Relaxed structures from a DFT study of the Ga vacancy at the Ga core of the 30° Shockley partial in GaP (F-43m)

They can include metastable forms and reference structures, such as a clean host or a free molecule. Learned potentials proposed many of the starting structures, and made any amorphous part.

The defect in the perfect supercell (Ga287P288, charge +1), relaxed in r2SCAN:
575
Lattice="20.0321 -18.8864 0 20.0321 18.8864 0 0 0 15.4207" pbc="T T T"
P 20.026 -16.541 0.001
Ga 22.255 -15.744 0
P 15.583 -13.387 0
P 22.263 -13.38 -0.002
Ga 17.808 -12.595 0
P 11.131 -10.235 0.002
P 17.811 -10.233 -0.001
Ga 13.357 -9.446 0.001
P 13.356 -7.084 0.001
Ga 8.902 -6.296 0.003
Ga 15.582 -6.295 -0.001
P 35.547 -4.029 0.014
P 8.902 -3.934 0.002
P 15.58 -3.933 0
Ga 4.45 -3.145 0.004
Ga 11.128 -3.146 0.001
P 4.453 -0.783 0.002
P 11.128 -0.783 0.001
P 17.804 -0.782 0.001
P 37.813 -0.826 0.003
Ga 6.681 0.009 0.001
Ga 13.353 0.004 0.002
Ga 20.03 0.002 -0.001
P 6.688 2.376 0.001
P 13.354 2.37 0.004
P 20.031 2.363 0.006
Ga 22.257 3.149 0.002
Ga 35.613 3.137 0
Ga 8.916 3.171 0.001
Ga 15.578 3.158 0.006
P 8.93 5.546 0.001
P 15.58 5.528 0.016
P 22.258 5.509 0.009
P 28.939 5.5 0
Ga 11.162 6.344 0.005
Ga 17.811 6.3 0.017
Ga 24.485 6.295 0.004
Ga 31.164 6.291 0
P 11.191 8.747 0.01
P 17.803 8.66 0.026
P 24.484 8.656 0.009
Ga 20.032 9.439 0.018
Ga 26.711 9.441 0.005
P 20.015 11.8 0.018
P 26.706 11.802 0.005
Ga 22.248 12.591 0.009
P 22.252 14.951 0.006
Ga 17.768 15.688 0.008
Ga 20.016 18.867 0.002
Ga 13.41 9.603 0.144
Ga 15.393 12.473 0.164
Ga 32.555 -6.476 1.762
Ga 18.921 -15.743 1.928
P 18.924 -13.381 1.926
P 25.606 -13.373 1.925
Ga 14.47 -12.596 1.927
Ga 21.15 -12.591 1.925
P 14.471 -10.234 1.927
P 21.154 -10.229 1.923
P 27.838 -10.223 1.922
Ga 10.018 -9.446 1.93
Ga 16.696 -9.445 1.926
Ga 23.381 -9.441 1.92
Ga 30.057 -9.429 1.927
P 10.015 -7.084 1.931
P 16.697 -7.083 1.926
P 23.399 -7.08 1.91
P 30.202 -7.082 1.852
Ga 12.242 -6.296 1.929
Ga 18.922 -6.294 1.923
Ga 25.632 -6.294 1.899
P 32.326 -4.064 1.857
P 5.561 -3.935 1.931
P 12.24 -3.934 1.928
P 18.918 -3.932 1.925
P 25.602 -3.935 1.908
Ga 34.494 -3.155 1.927
Ga 7.789 -3.147 1.929
Ga 14.466 -3.146 1.927
Ga 21.143 -3.146 1.92
Ga 27.823 -3.147 1.907
P 1.108 -0.791 1.929
P 7.79 -0.784 1.929
P 14.465 -0.783 1.929
P 21.143 -0.785 1.925
P 27.825 -0.791 1.91
P 34.501 -0.8 1.924
Ga 3.337 0 1.929
Ga 10.015 0.005 1.928
Ga 16.69 0.006 1.929
Ga 23.367 0.002 1.921
Ga 30.059 -0.033 1.901
Ga 36.725 -0.009 1.93
P 30.056 2.334 1.913
P 3.34 2.361 1.927
P 10.017 2.37 1.928
P 16.69 2.37 1.934
P 23.369 2.362 1.928
P 36.727 2.351 1.926
Ga 18.919 3.149 1.934
Ga 25.596 3.148 1.924
Ga 32.276 3.137 1.923
Ga 5.567 3.151 1.927
Ga 12.241 3.156 1.929
P 12.245 5.525 1.934
P 18.92 5.51 1.944
P 25.597 5.508 1.931
P 32.277 5.499 1.926
Ga 7.799 6.302 1.928
Ga 14.47 6.294 1.946
Ga 21.147 6.295 1.939
Ga 27.825 6.291 1.927
P 21.145 8.656 1.945
P 27.824 8.653 1.932
Ga 23.372 9.443 1.937
P 23.363 11.804 1.937
Ga 18.919 12.59 1.947
Ga 25.592 12.59 1.933
P 18.906 14.944 1.936
Ga 21.138 15.737 1.932
P 14.496 8.665 1.996
Ga 16.724 9.427 1.981
P 16.694 11.779 1.995
P 24.495 -10.226 3.848
Ga 20.038 -9.442 3.85
Ga 26.72 -9.44 3.845
P 20.043 -7.08 3.846
P 26.764 -7.081 3.814
Ga 22.271 -6.294 3.837
Ga 29.01 -6.299 3.784
P 22.26 -3.934 3.844
P 28.952 -3.945 3.817
Ga 31.189 -3.21 3.789
Ga 24.483 -3.146 3.836
P 24.484 -0.787 3.844
P 31.179 -0.834 3.817
Ga 26.709 0 3.838
Ga 33.389 -0.009 3.848
P 26.711 2.359 3.848
Ga 28.94 3.135 3.84
P 20.035 -16.526 3.856
Ga 22.261 -15.738 3.855
P 15.585 -13.383 3.854
P 22.264 -13.376 3.853
Ga 17.811 -12.592 3.853
Ga 24.49 -12.588 3.852
P 11.131 -10.234 3.856
P 17.812 -10.231 3.853
Ga 13.357 -9.445 3.855
P 13.355 -7.084 3.856
Ga 8.9 -6.297 3.859
Ga 15.582 -6.295 3.854
P 8.9 -3.935 3.857
P 15.579 -3.933 3.854
P 35.615 -3.946 3.857
Ga 4.448 -3.148 3.859
Ga 11.127 -3.147 3.856
Ga 17.803 -3.143 3.853
P 4.449 -0.787 3.857
P 11.127 -0.784 3.856
P 17.802 -0.78 3.857
P 37.84 -0.791 3.858
Ga 0.001 0 3.858
Ga 6.676 0 3.856
Ga 13.352 0.004 3.856
Ga 20.029 0.003 3.854
P 6.678 2.362 3.855
P 13.353 2.368 3.858
P 20.029 2.364 3.862
P 33.39 2.351 3.85
Ga 8.903 3.149 3.857
Ga 22.256 3.15 3.858
Ga 35.615 3.143 3.853
Ga 15.579 3.151 3.865
P 8.907 5.511 3.856
P 15.583 5.515 3.878
P 22.257 5.51 3.866
P 28.94 5.498 3.851
Ga 11.13 6.3 3.864
Ga 17.814 6.287 3.879
Ga 24.484 6.297 3.86
Ga 31.164 6.291 3.853
P 17.824 8.645 3.901
P 11.141 8.659 3.855
P 24.482 8.657 3.866
Ga 13.373 9.431 3.918
Ga 20.044 9.44 3.88
Ga 26.71 9.441 3.86
P 13.395 11.779 3.872
P 20.027 11.8 3.88
P 26.704 11.803 3.862
Ga 15.604 12.578 3.921
Ga 22.255 12.59 3.868
P 22.251 14.95 3.86
Ga 17.804 15.737 3.866
P 30.06 -7.087 5.745
Ga 25.618 -6.294 5.741
P 32.283 -3.942 5.747
Ga 27.826 -3.15 5.744
Ga 30.055 -0.018 5.745
Ga 18.923 -15.738 5.783
P 18.924 -13.378 5.782
P 25.599 -13.378 5.781
Ga 14.472 -12.593 5.782
Ga 21.15 -12.59 5.78
P 14.472 -10.232 5.782
P 21.151 -10.228 5.778
P 27.827 -10.23 5.775
Ga 10.018 -9.446 5.785
Ga 16.698 -9.443 5.781
Ga 23.377 -9.442 5.773
P 10.013 -7.085 5.787
P 16.699 -7.081 5.78
P 23.389 -7.081 5.761
Ga 12.241 -6.296 5.784
Ga 18.925 -6.293 5.776
Ga 32.276 -6.295 5.767
P 5.559 -3.936 5.787
P 12.239 -3.934 5.784
P 18.918 -3.931 5.779
P 25.602 -3.935 5.757
Ga 7.787 -3.149 5.785
Ga 14.465 -3.146 5.783
Ga 21.143 -3.146 5.772
Ga 34.507 -3.148 5.776
P 1.113 -0.787 5.786
P 7.787 -0.787 5.785
P 14.464 -0.783 5.785
P 21.143 -0.785 5.78
P 27.826 -0.791 5.759
P 34.503 -0.79 5.778
Ga 3.339 0 5.785
Ga 10.013 -0.001 5.785
Ga 16.689 0.006 5.788
Ga 23.369 0.002 5.773
Ga 36.728 0.001 5.783
P 30.055 2.345 5.764
P 3.34 2.361 5.783
P 10.014 2.361 5.785
P 16.689 2.37 5.797
P 23.37 2.362 5.783
P 36.729 2.36 5.782
Ga 5.565 3.147 5.783
Ga 12.239 3.147 5.788
Ga 18.918 3.147 5.794
Ga 25.596 3.149 5.776
Ga 32.277 3.144 5.776
P 12.243 5.509 5.79
P 18.92 5.507 5.807
P 25.597 5.509 5.785
P 32.278 5.504 5.781
Ga 7.79 6.295 5.781
Ga 14.469 6.289 5.811
Ga 21.146 6.295 5.798
Ga 27.826 6.289 5.781
P 14.479 8.646 5.835
P 21.147 8.657 5.809
P 27.824 8.651 5.787
Ga 10.019 9.439 5.774
Ga 16.702 9.438 5.82
Ga 23.373 9.443 5.797
P 16.709 11.798 5.84
P 23.361 11.804 5.8
Ga 18.928 12.592 5.814
Ga 25.591 12.589 5.792
P 18.92 14.951 5.792
Ga 21.146 15.74 5.79
P 20.034 -16.526 7.711
Ga 22.26 -15.738 7.711
P 15.586 -13.379 7.71
P 22.26 -13.378 7.709
Ga 17.812 -12.59 7.71
Ga 24.485 -12.591 7.708
P 11.132 -10.234 7.712
P 17.813 -10.229 7.709
P 24.486 -10.23 7.704
Ga 13.358 -9.445 7.711
Ga 20.039 -9.442 7.707
Ga 26.708 -9.443 7.697
P 13.357 -7.083 7.711
P 20.042 -7.081 7.702
P 26.706 -7.082 7.681
Ga 8.899 -6.298 7.716
Ga 15.584 -6.295 7.709
Ga 22.269 -6.294 7.692
Ga 28.919 -6.288 7.651
P 8.899 -3.936 7.714
P 15.58 -3.932 7.71
P 22.258 -3.934 7.697
P 28.93 -3.93 7.675
P 35.613 -3.934 7.71
Ga 4.449 -3.149 7.716
Ga 11.126 -3.148 7.713
Ga 17.805 -3.143 7.709
Ga 24.48 -3.147 7.685
Ga 31.15 -3.134 7.653
P 4.449 -0.788 7.714
P 11.126 -0.786 7.713
P 17.802 -0.779 7.715
P 24.484 -0.787 7.697
P 31.162 -0.782 7.684
P 37.839 -0.787 7.711
Ga 0.002 0.001 7.713
Ga 6.676 -0.001 7.713
Ga 13.352 0.002 7.714
Ga 20.03 0.001 7.711
Ga 26.708 0.003 7.686
Ga 33.389 0.002 7.699
P 6.676 2.36 7.711
P 13.352 2.365 7.717
P 20.031 2.362 7.72
P 26.711 2.361 7.7
P 33.39 2.36 7.706
Ga 8.901 3.146 7.712
Ga 22.257 3.148 7.714
Ga 28.94 3.138 7.696
Ga 35.617 3.148 7.709
Ga 15.576 3.156 7.73
P 8.903 5.509 7.71
P 15.575 5.522 7.746
P 22.258 5.509 7.724
P 28.941 5.5 7.707
Ga 11.126 6.294 7.713
Ga 17.805 6.297 7.735
Ga 24.485 6.295 7.716
Ga 31.166 6.291 7.71
P 11.129 8.656 7.707
P 17.804 8.658 7.75
P 24.484 8.656 7.724
Ga 13.349 9.446 7.742
Ga 20.032 9.444 7.737
Ga 26.711 9.439 7.717
P 13.355 11.805 7.708
P 20.019 11.804 7.75
P 26.702 11.801 7.721
Ga 15.577 12.596 7.745
Ga 22.249 12.591 7.733
P 22.254 14.951 7.719
Ga 17.808 15.741 7.716
Ga 18.922 -15.738 9.639
P 18.924 -13.378 9.639
P 25.597 -13.377 9.636
Ga 14.472 -12.594 9.639
Ga 21.15 -12.59 9.638
P 14.472 -10.233 9.639
P 21.152 -10.229 9.636
P 27.82 -10.229 9.628
Ga 10.019 -9.446 9.641
Ga 16.698 -9.444 9.637
Ga 23.378 -9.442 9.633
Ga 30.038 -9.442 9.62
P 10.016 -7.084 9.641
P 16.7 -7.082 9.636
P 23.375 -7.082 9.626
P 30.025 -7.08 9.578
Ga 12.243 -6.296 9.639
Ga 18.927 -6.294 9.633
Ga 25.596 -6.29 9.611
Ga 32.221 -6.257 9.578
P 5.559 -3.936 9.645
P 12.241 -3.934 9.64
P 18.92 -3.933 9.634
P 25.586 -3.932 9.615
P 32.264 -3.913 9.58
Ga 7.787 -3.149 9.642
Ga 14.467 -3.145 9.639
Ga 21.146 -3.148 9.629
Ga 27.799 -3.131 9.589
Ga 34.496 -3.139 9.623
P 1.109 -0.789 9.642
P 7.788 -0.786 9.641
P 14.465 -0.782 9.642
P 21.146 -0.787 9.635
P 27.817 -0.778 9.616
P 34.5 -0.785 9.631
Ga 3.337 -0.001 9.641
Ga 10.014 0.001 9.641
Ga 16.689 0.01 9.646
Ga 23.371 0 9.628
Ga 30.044 -0.001 9.614
Ga 36.728 0.002 9.636
P 3.338 2.36 9.639
P 10.015 2.365 9.641
P 23.373 2.36 9.638
P 30.051 2.356 9.629
P 36.728 2.36 9.638
Ga 5.564 3.147 9.638
Ga 25.599 3.146 9.633
Ga 32.278 3.142 9.636
Ga 12.24 3.151 9.643
Ga 18.918 3.151 9.649
P 12.24 5.516 9.644
P 25.6 5.506 9.641
P 32.279 5.502 9.639
Ga 7.789 6.295 9.634
Ga 27.828 6.288 9.637
P 27.826 8.65 9.643
P 18.912 14.95 9.647
Ga 21.141 15.738 9.645
P 16.688 2.376 9.658
P 18.916 5.513 9.661
Ga 14.456 6.322 9.672
Ga 21.144 6.297 9.653
P 14.449 8.699 9.695
P 21.141 8.658 9.662
Ga 16.687 9.449 9.673
Ga 23.369 9.443 9.653
P 16.647 11.808 9.699
P 23.355 11.804 9.662
Ga 18.891 12.592 9.676
Ga 25.587 12.589 9.651
P 26.713 -7.077 11.545
Ga 28.916 -6.257 11.476
P 28.903 -3.912 11.519
Ga 24.48 -3.145 11.55
Ga 31.119 -3.144 11.478
P 31.158 -0.793 11.548
P 20.033 -16.528 11.567
Ga 22.26 -15.738 11.568
P 15.584 -13.385 11.567
P 22.264 -13.377 11.566
Ga 17.809 -12.595 11.566
Ga 24.49 -12.588 11.566
P 11.132 -10.234 11.568
P 17.811 -10.233 11.566
P 24.495 -10.226 11.563
Ga 13.358 -9.445 11.567
Ga 20.037 -9.444 11.564
Ga 26.72 -9.437 11.557
P 13.357 -7.084 11.566
P 20.04 -7.082 11.562
Ga 8.903 -6.296 11.569
Ga 15.584 -6.295 11.564
Ga 22.265 -6.295 11.558
P 8.902 -3.934 11.569
P 15.581 -3.933 11.565
P 22.258 -3.934 11.558
P 35.603 -3.932 11.558
Ga 4.446 -3.15 11.572
Ga 11.128 -3.146 11.568
Ga 17.806 -3.146 11.563
P 4.448 -0.788 11.569
P 11.128 -0.782 11.568
P 17.805 -0.783 11.568
P 24.483 -0.786 11.557
P 37.833 -0.791 11.567
Ga -0.002 -0.001 11.569
Ga 6.675 0.001 11.569
Ga 13.353 0.007 11.569
Ga 20.032 0.001 11.565
Ga 26.706 0.002 11.551
Ga 33.386 -0.013 11.56
P 33.389 2.348 11.566
P 6.678 2.364 11.567
P 13.353 2.373 11.573
P 20.033 2.362 11.572
P 26.711 2.36 11.561
Ga 22.259 3.147 11.567
Ga 28.939 3.14 11.561
Ga 35.614 3.14 11.567
Ga 8.902 3.151 11.567
Ga 15.572 3.174 11.586
P 8.904 5.516 11.565
P 15.566 5.55 11.605
P 22.26 5.508 11.575
P 28.94 5.501 11.566
Ga 11.126 6.297 11.567
Ga 17.803 6.303 11.589
Ga 24.486 6.294 11.57
Ga 31.165 6.291 11.566
P 11.122 8.664 11.554
P 17.797 8.665 11.599
P 24.485 8.655 11.576
Ga 20.026 9.445 11.59
Ga 26.712 9.439 11.571
Ga 13.321 9.482 11.626
P 19.985 11.805 11.611
P 26.707 11.801 11.573
P 13.231 11.892 11.582
Ga 15.535 12.609 11.634
Ga 22.229 12.59 11.591
P 22.246 14.95 11.576
Ga 17.804 15.74 11.57
P 30.126 -6.995 13.383
P 32.218 -4.04 13.386
Ga 18.913 -15.752 13.495
P 18.919 -13.388 13.494
P 25.616 -13.36 13.493
Ga 14.471 -12.596 13.494
Ga 21.146 -12.595 13.493
P 14.471 -10.234 13.494
P 21.151 -10.232 13.491
P 27.864 -10.186 13.489
Ga 10.019 -9.446 13.496
Ga 16.697 -9.445 13.493
Ga 23.377 -9.443 13.489
P 10.016 -7.084 13.496
P 16.697 -7.083 13.492
P 23.386 -7.082 13.486
Ga 12.243 -6.296 13.494
Ga 18.923 -6.295 13.49
Ga 25.611 -6.29 13.48
P 32.266 -6.293 13.477
P 5.562 -3.935 13.498
P 12.241 -3.934 13.494
P 18.919 -3.933 13.491
P 25.595 -3.933 13.478
Ga 34.484 -3.214 13.491
Ga 7.789 -3.146 13.496
Ga 14.467 -3.146 13.493
Ga 21.144 -3.147 13.487
Ga 27.813 -3.141 13.47
P 1.107 -0.792 13.497
P 7.79 -0.783 13.495
P 14.466 -0.782 13.495
P 21.144 -0.786 13.491
P 27.82 -0.787 13.479
P 34.473 -0.842 13.492
Ga 3.337 0.001 13.497
Ga 10.016 0.006 13.496
Ga 16.691 0.006 13.495
Ga 23.369 0.001 13.487
Ga 30.048 -0.016 13.481
Ga 36.708 -0.032 13.495
P 30.053 2.345 13.489
P 36.717 2.335 13.494
P 3.344 2.365 13.495
P 10.019 2.373 13.495
P 16.691 2.371 13.501
P 23.371 2.361 13.494
Ga 25.597 3.147 13.49
Ga 32.276 3.14 13.491
Ga 5.572 3.159 13.495
Ga 12.243 3.16 13.5
Ga 18.92 3.15 13.5
P 12.243 5.532 13.5
P 18.919 5.512 13.509
P 25.599 5.507 13.497
P 32.277 5.501 13.493
Ga 7.813 6.323 13.493
Ga 21.147 6.295 13.504
Ga 27.826 6.29 13.494
Ga 14.449 6.353 13.538
P 21.144 8.656 13.51
P 27.825 8.652 13.498
Ga 23.371 9.442 13.504
Ga 10.071 9.481 13.485
Ga 16.686 9.454 13.523
P 23.362 11.803 13.505
Ga 18.85 12.589 13.545
Ga 25.592 12.59 13.499
P 18.897 14.944 13.503
Ga 21.135 15.734 13.503
P 14.435 8.76 13.578
P 16.572 11.805 13.595
Ga 24.49 -12.588 15.419
P 24.499 -10.225 15.414
Ga 20.036 -9.444 15.418
Ga 26.726 -9.437 15.416
P 20.04 -7.082 15.417
P 26.772 -7.077 15.387
Ga 22.267 -6.295 15.412
Ga 29.01 -6.283 15.401
P 22.259 -3.934 15.413
P 28.936 -3.935 15.393
Ga 31.173 -3.22 15.401
Ga 17.804 -3.145 15.418
Ga 24.481 -3.145 15.408
P 24.482 -0.786 15.413
P 31.177 -0.847 15.389
Ga 26.706 0.001 15.409
Ga 33.387 -0.018 15.418
P 33.388 2.343 15.416
P 26.71 2.359 15.416
Ga 28.938 3.138 15.415
